First-principles data

- Mg3ZnGa4 (space group P-1): BEEF-vdW density of states within about 0.4 eV of the Fermi level 0.362 states/eV per atom
- Zr2PdSi2 (space group P4/mbm), neutral Pd-on-Zr antisite, 40-atom cell: MS0 (remark: doubtful: the average over energy may be far from the value at the Fermi level itself, and can even change the other way) density of states within about 0.4 eV of the Fermi level 0.401 states/eV per atom